Crystal  Case  Functional  Remark  E_f(EF,electrode) relative to molecular O2 [eV]  ΔE for O scavenging from this site into an inner N site of the electrode, displaced N towards or into the interface (negative if favourable) [eV]  Energy to move O from this site to the nearer interface (negative if favorable) [eV]
single missing O atom in a stack of amorphous HfO2 between two TiN(001) electrodes with 5.2 further O atoms per nm²  interface 1, a-HfO2 side, 4.2 Å from the electrode's surface plane, site bonded to 4 Hf, 8.6×10¹³ /cm²  DFT-r2SCAN  one site in one model; includes a wider rearrangement of the stack; not checked against measurements  3.60  4.09  1.77